Simulation summary

Calculations on a Mg dopant on a Hf site (Mg_Hf) in monoclinic HfO2 (charge state -2) with HSE06 yield a distance between Mg and its 7th closest O neighbour of 2.48 Å and a bond-stretching force constant k between Mg and its 7th closest O atom of -1.7 eV/Å².
Calculations on the Mg interstitial (Mg_i) in sapphire (Al2O3) (charge state +2) with HSE06 yield a Mg–O interatomic distance (6 closest O neighbours) of 1.94 Å, a k_stretch(Mg–O) for the 6 nearest O atoms of 6.5 eV/Å², a Mg–Al interatomic distance (2 closest Al neighbours) of 2.28 Å and a k_stretch(Mg–Al) for the 2 nearest Al atoms of 10.8 eV/Å².